First-principles data

| crystal | case | functional | remark | W_sep for cleavage within the Mo, interfacial Mo layer left on the interface [J/m²] |
|---|---|---|---|---|
| coincidence interface of Mo(110) with Ru(0001) | surface cell ratio 15:16, misorientation 24.7°, Ru strain ε1 = 3%, ε2 = 0.9% | RPBE | not checked against measurements; an idealized interface | 5.24 |
| coincidence interface of Mo(110) with bcc Ta(110) | surface cell ratio 9:8, misorientation 19.5°, Ta strain ε1 = 1.1%, ε2 = 1.1% | RPBE | not checked against measurements; an idealized interface; a lower structure may exist; an atom of the conductor has entered the other material | 5.24 |
| coincidence interface of Mo(110) with N-terminated WC-type TaN(0001) | 15:14 coincidence cell, rotation angle 0.4°, TaN strained by 1.4% and -0.7% | r²SCAN | not checked against measurements; an idealized interface | 5.94 |